Computed values

Calculations on LuGaO3 (P3m1) (under -3.6% of biaxial strain in the (0001) plane (on the ordered crystal's own axes)) with GGA-PBEsol yield a unit-cell edge length a of 3.184 Å and a lattice constant c of 6.752 Å.
With r²SCAN, we obtain for a neutral Li vacancy in Li (Im-3m) (32-atom cell) a N(E) within ~0.4 eV of E_F of 0.443 states/eV per atom.
With revPBE+D3, we obtain for a 2D sheet of InSbSeTe2 (R3m, rhombohedral) (2 layers thick) (remark: doubtful) an electron affinity of 5.02 eV.
With r²SCANh, we obtain for a 2D sheet of B6P5N an electron affinity of 3.62 eV.
Calculations on Zn4Si3GeN8 (P1, triclinic) with GGA-PBEsol yield an average nearest-neighbor distance around Si (CN = 4) of 1.755 Å.
With LDA, we obtain for Ga4TeSeS2 (Pm, monoclinic) (remark: doubtful: it relaxed to a cell whose proportions differ from the given one's by over 8%) an average electron effective mass of 0.30 m_e.
Calculations on MoP (P3m1, trigonal) (ε_biaxial = +1.2%, strain plane (0001)) with AM05 yield a N(E) within ~0.4 eV of E_F of 0.403 states/eV per atom.
With GGA-PBE, we obtain for NbVO5(100) (Pmn21, orthorhombic) (slab thickness = 5.6 Å) an average nearest-neighbour interatomic distance of 1.734 Å, a film thickness (nucleus to nucleus) of 5.534 Å and a closest atom–atom distance of 1.587 Å.